Calculated properties

Q: What does a mean-field microkinetic model on rev-vdW-DF2 (worse than guessing on published processes) give for thermal ALD of Cu on Cu(111) from [CuI]3, then HCHO (doses: 10 Pa for 2 s then 100 Pa for 10 s, with 5 s purges) (remark: this model missed its lab check; growth may be false or begin too cold, as the functionals may put it too far downhill; no growth of Cu; growth may be false, as a reactant would probably just condense)?
A: The net growth per cycle of copper at a deposition temperature of 100 °C is 0.00 atoms/nm².